DFT results

B1 Rb1 Se3 in P2₁/c, (100)-plane biaxial strain: -0.8% by PBE0@PBE → calculated E_gap 3.25 eV
C4 Hf1 Ta3 in Pm3̄m, same cell size and shape as Ta₃NbC₄ by DFT (PBE) → N(E) within ~0.2 eV of E_F 0.272 states/eV per atom